formula; symmetry; system; theory; remark; result
molybdenum; #229; aluminum atoms randomly occupying molybdenum lattice sites, c = 6.0/100 per lattice site, no phonons, direction-averaged; LDA + Kubo-Greenwood on PBEsol geometries; not checked against measurements; "residual electrical resistivity 36.8 uOhm cm; residual resistivity per unit defect concentration 6.1 μΩ cm per % of sites"
the gas-phase reaction WCl5 + HOSiH2OSiH2OH → W(OSiH2OSiH2OH)Cl4 + HCl; -; "path: proton relay through the neighboring OH; second reactant: a molecular model of a pair of neighbouring silanols; surface modeled: silica"; PBE0-D3(BJ)//ωB97X-D3(BJ); "not checked against measurements; the direct proton transfer may be lower; strong spin-orbit coupling is left out"; enthalpy of activation at 298 K (doublet pathway, from separated reactants) -42.9 kJ mol⁻¹
ditungsten nitride; #141; vacancies created by randomly removing W atoms, 6.2 defects per 100 lattice sites, i.e. 9% of the W sublattice; PBEsol; -; Fermi-level DOS per atom 0.41 states/(eV atom)
isolated system of one neutral magnesium atom and one neutral gold atom; -; lowest-energy electronic solution found, vs. two non-interacting atoms; scalar-relativistic PBE0; not checked against measurements; "interatomic potential at 0.25 Å 8961.4 eV; interatomic potential at 0.3 Å 5739.1 eV; interatomic potential at 0.35 Å 3864.8 eV; interatomic potential at 0.4 Å 2703.0 eV; interatomic potential at 0.45 Å 1933.7 eV; interatomic potential at 0.5 Å 1405.3 eV"
e + FeCl₂(CO)₃ → Cl + FeCl(CO)₃+ + 2e (dissociative ionization, gas phase); -; -; B2GP-PLYP-D3(BJ)//ωB97X-D3(BJ); "not checked against measurements; a ground state's spin is unsure"; thermodynamic energy threshold E_thr at 0 K 10.42 eV
amorphous InGaZnO4 of low density (5.24 g/cm³); -; "In atom (bonded to 5 O; 3.80 Å from the defect) at an O vacancy (charge +2; the missing O was bonded to 2 In and 2 Zn; nearest metals In at 2.4 Å, Zn at 2.4 Å, Zn at 2.5 Å, In at 2.7 Å and Ga at 3.4 Å)"; HSE06 on r2SCAN geometries; "such values missed their lab check, which had only other elements; a learned potential made the glass"; ¹¹⁵In NMR quadrupolar coupling parameter C_Q 118 MHz
the aqueous cleavage of the Si-O bond of Si(C3H7)(OH)2-OSiH3 (a cluster model of a low-k film or a silane's monolayer) by water; -; 3 further explicit waters, in pure water, associative path; ωB97M-V/C-PCM//B3LYP-D4; "this method missed its lab check; in ωB97M-V/SMD it lies below a neighboring minimum, so is no barrier from that side"; ΔG(separated reactants → TS1) for Si-O formation with 2 H transfers at 25 °C 110.1 kJ mol⁻¹
α-aluminium oxide; #167; Nᵢ defect, charge 0, spin 1/2, about C1 symmetry, nucleus: O with 4 Al at 1.86 to 1.99 Å, 2.52 Å from the atom with the most spin; HSE06; -; "smallest-magnitude principal value of the ¹⁷O hyperfine tensor -2.71 MHz; ¹⁷O A-tensor eigenvalue of intermediate magnitude -2.75 MHz; largest-magnitude principal value of the ¹⁷O hyperfine tensor -8.34 MHz; core correction A1c to the ¹⁷O Fermi-contact hyperfine coupling 1.18 MHz"
OsAl; #221; N bound to the Al vacancy, N coordination: 2 Al + 3 Os, one Os shifted from Os site to Al site, includes vacancy creation, N source: NH₃ (H₂ evolved), reference for removed Al: pure element; r2SCAN; not checked against measurements; "solution energy without ZPE correction 4.43 eV; solution energy E_sol including zero-point energy 4.03 eV"
clean W(110); -; "N atom (in C6H17N3Si; bonded to 2 C and Si) of reacted SiH(NMe2)3 (split into C6H18N3Si (on W) and H (on W)), at a coverage of 0.88/nm²"; PBEsol ΔSCF on r2SCAN+rVV10 geometries; "its lab check passed, but had no case like this; other products may be lower; the hole is probably overscreened in this small cell"; N 1s core-level binding energy relative to EF (calibrated against one experimental peak) 398.66 eV
TaAl3; I4/mmm; slip by 1/2[11-1] on (112), between atomic planes 2.29 Å apart; r2SCAN; -; magnitude of the slip vector 5.044 angstrom
Sr-doped polar orthorhombic ZrO₂ (Pca2₁) with Sr on 3.12% of cation sites and charge-compensating vacancies on 1.56% of O sites; -; zero external stress, single Zr₃₁SrO₆₃ SQS cell, concerted ferroelectric switching via tetragonal geometry; HSE06 on r2SCAN+rVV10 geometries; not checked against measurements; polarisation switching barrier 34.9 meV per formula unit
Mo-doped SnO₂ (P42/mnm, 2.08% of Sn sites substituted, 5.7×10²⁰ cm⁻³); -; neutral dopants on a regular lattice, r2SCAN cell of the dopant-free crystal, SOC off; TASK on r2SCAN geometries; not checked against measurements; "mean energy of the majority-spin Mo d level in the conduction band (above the valence band edge) 3.06 eV; bottom of the majority-spin Mo d level in the conduction band (above the valence band edge) 3.05 eV; top of the majority-spin Mo d level in the conduction band (above the valence band edge) 3.06 eV; filling of the majority-spin Mo d level in the conduction band 0.0 %; share on Mo of the majority-spin Mo d level in the conduction band 77 %"
decomposition of chemisorbed or physisorbed AlHI to surface-bound AlI and H on Al/Rh-terminated RhAl(110); -; -; harmonic transition-state theory on r2SCAN+rVV10//rev-vdW-DF2; the same calculation in rev-vdW-DF2 missed its lab check on barriers; log10 kb (s⁻¹ per site, unit coverages) at 300 °C 12.1
perovskite BaTiO₃ supercell of 8 formula units with 1 Ti replaced by Ba and 1 O removed; -; most stable configuration found, cell and ions fully relaxed, Cm symmetry; r2SCAN+rVV10; not checked against measurements; computed band gap 2.7 eV
amorphous InGaZnO_x (In/Ga/Zn molar ratio 1/1/4); -; "O atom (bonded to 1 In and 2 Ga; 2.24 Å from the defect) at interstitial H (charge -1; as a hydroxyl; nearest metals Ga at 2.5 Å, Zn at 2.7 Å, In at 2.8 Å, Ga at 3.4 Å and Zn at 3.6 Å)"; HSE06 on r2SCAN geometries; "such values missed their lab check; a learned potential made the glass; metals trap two of the electrons, and in HSE06 such forms are almost never as stable as charge +1; includes a lasting rearrangement of the glass"; ¹⁷O NMR quadrupolar coupling parameter C_Q 4.33 MHz
hydrogenated amorphous silicon carbonitride (SiCN:H) with 39% H (modelled as Si36N22C28H54); -; reaction Si-H + HCl → Si-Cl + H2 of one molecule with one Si-H bond, at one 1.49 Å bond picked as typical, with the attacked Si bonded to 2 H and 2 C, and the leaving H to 1 Si; rev-vdW-DF2 on r2SCAN+rVV10 geometries; "the same calculation in r2SCAN+rVV10 missed its lab check on reaction energies; the glass is a bond-switching model"; final-state energy relative to the free reactant molecule and pristine glass (by-product in the gas phase, negative if exoergic) -0.91 eV
gas-phase negative ion formation via e⁻ + C₂H₂ → C₂H⁻ + H; -; parent molecule: acetylene; r2SCAN-D4//ωB97X-D3(BJ); not checked against measurements; thermodynamic energy threshold E_thr at 0 K 2.68 eV
overlayer of (CH₃)₃CN on the Si-terminated hexagonal MoSi₂(101̄1) surface; -; A = 1.07 nm²; rev-vdW-DF2; -; "work function of the adsorbate-covered surface at 3.7 per nm² 3.47 eV; layer-averaged Bader charge of the adsorbates at a surface density of 3.7 nm⁻² -1.45 e"
bare Si0.5Ge0.5(100), with buckled dimers (p(2×2)); -; reaction PH2(tBu) → PH2* + tBu* (PH2(tBu) = (tert-butyl)phosphine), 1.22 nm² cell; r2SCAN+rVV10; one random arrangement of the alloy; "bond distance of the new P-Ge bond in the final state 2.36 angstrom; bond distance of the new C-Si bond in the final state 1.93 angstrom"
Ga-Zn-O in the amorphous phase (Ga:Zn at. ratio 1:2); -; "O atom (bonded to 3 Zn; to 4 Zn without the defect; 3.41 Å from the defect) at an O vacancy (charge +2; the missing O was bonded to 1 Ga and 3 Zn; nearest metals Ga at 2.1 Å, Zn at 2.2 Å, Zn at 2.4 Å, Zn at 3.1 Å and Zn at 3.1 Å)"; HSE06 on r2SCAN geometries; "such values missed their lab check; a learned potential made the glass; the sign means little, as η is near 1"; ¹⁷O NMR quadrupolar coupling parameter C_Q -3.81 MHz
individual Rh atom on an uncovered InP(110) substrate; -; surface reaction allowed; rev-vdW-DF2; "the same calculation in r2SCAN+rVV10 missed its lab check; it reacts with the surface, and a lower structure may well be missing"; energy required to remove the adatom from the surface to vacuum as a free atom 4.67 eV
MFM capacitor at V = 0 (film: Pca21 Hf₀.₅Zr₀.₅O₂ (001), both electrodes: W (110)); -; 8 cation planes thick, ordered alloy, bcc W strained to fit the film, abrupt single-domain model, polarization counted from cubic fluorite, with 1 O removed for each outermost cation at its top interface, polarized toward the top interface; r2SCAN+rVV10; not checked against measurements; "zero-field OOP polarization of the mid-film geometry (ref. cubic fluorite) 44.6 μC/cm2; D-field in the middle of the film 42.2 μC/cm2; out-of-plane strain at the film centre with respect to bulk constrained to the same in-plane lattice 0.3 %; average out-of-plane polar off-centering of cations relative to anions in the bulk 0.29 angstrom"
HexSH adsorbed on Si(100)-(2×1), with one H on each dimer atom; -; coverage 0.85 per nm², intact; rev-vdW-DF2//r2SCAN+rVV10; not checked against measurements; Ead (negative values indicate attraction to the surface) -0.44 eV